| Crystal | Space group | Case | Method | Remark | Result |
|---|---|---|---|---|---|
| intermetallic ZnCu2 | I4/mmm | - | PBEsol | doubtful | Fermi-surface average of vF 11.74 10⁵ m/s |
| zirconium telluride ZrTe | Fm-3m | - | PBEsol | doubtful | Fermi-surface average of vF 6.078 10⁵ m/s |
| SbSe3 | P4/mmm | - | PBE | doubtful | Fermi-surface average of vF 10.52 10⁵ m/s |
| intermetallic PtHg2 | P4/mmm | +3% uniaxial strain along [110] | r2SCAN | doubtful | Fermi-surface average of vF 9.601 10⁵ m/s |
| Mg | Im-3m | - | WC | doubtful | Fermi-surface average of vF 11.03 10⁵ m/s |
| AuAl3 | Fm-3m | - | PBE+D3(BJ) | - | Fermi-surface average of vF 9.521 10⁵ m/s |
| L10 NiCu | P4/mmm | -1.6% biaxial strain in the (001) plane | PBEsol | - | Fermi-surface average of vF 3.086 10⁵ m/s; energy relative to the unstrained structure 3.620 meV atom⁻¹; avg. in-plane stress (+ = tension) -3.562 GPa |
| CuSnO2 | P4mm | - | rev-vdW-DF2 | - | Fermi-surface average of vF 3.659 10⁵ m/s |
| rock-salt HfN | Fm-3m | - | PBE | doubtful | Fermi-surface average of vF 10.64 10⁵ m/s |
| ZnGeN2 | P-6m2 | on the lattice of ZnSiN2 | PBE+D3(BJ) | - | Fermi-surface average of vF 4.337 10⁵ m/s |
| Hg2PF | R3m | at 6 GPa | optB88-vdW | doubtful | Fermi-surface average of vF 5.059 10⁵ m/s |
| CdSb | P4/mmm | - | rVV10 | doubtful | Fermi-surface average of vF 10.05 10⁵ m/s |